When migration of Cl atoms along the symmetric Σ7 [-111] tilt grain boundary on the (321) plane in fcc Rh is calculated with PBEsol (remark: the same calculation in r2SCAN missed its lab check), the E_m(Cl_Rh–V_Rh) along [-111] is 1.61 eV, the E_m(Cl_Rh–V_Rh) along [1-45] is 1.71 eV, the migration energy of the Cl interstitial or interstitialcy along [-111] is 1.27 eV and the migration energy of the Cl interstitial or interstitialcy along [1-45] is 1.27 eV. We ran r2SCAN on Cl diffusion along the coincidence interface of Rh(111) with N-terminated TiN(111) (matched at 16:13 surface cells, rotated by 13.9°, TiN strained by -0.4% and -0.4%) (remark: this method missed its lab check; an idealized interface) and found that its E_m(Cl_Rh–V_Rh) along [-101] is 1.81 eV and its E_m(Cl_Rh–V_Rh) along [1-21] is 1.81 eV.